First-principles data

Formula & Symmetry & System & Functional & Result \\
\hline
Zr2Se3S & Cm & sheet, 2 layers & PBE+D3(BJ) & theoretical band-gap energy 0.3 eV \\
ordered Cd0.5Zn0.5S(11-20) surface & R3m, No. 160 & film thickness 7.9 Å & HSE06 & theoretical direct gap Eg,dir 3.143 eV \\
NiCuAl5 & R3m & Zn substituting for Al (site 3 of 5), 1 in 20 & PBEsol & cell parameter a 2.779 Å; c-axis length 44.37 Å; ⟨d⟩ from the doped site to its 12 NNs 2.803 Å; change in average atomic volume -0.414 % \\
lithium calcium silicate(100) surface & I-42m, No. 121 & film thickness 10.1 Å & r2SCAN & average distance from each atom to its closest neighbor 1.789 Å; slab thickness d between the centres of the outermost atoms 9.364 Å; min. internuclear distance 1.612 Å \\